GeSb₂SeTe₃ in No. 160, -0.5% biaxial strain in the (0001) plane | rVV10 | lattice constant a 4.268 Å | unit-cell parameter c 41.49 Å | ρ 5.921 g/cm3 | mean NN distance 2.966 Å | smallest first-neighbour distance of antimony 2.876 Å | longest Sb bond length in the first coordination shell 3.227 Å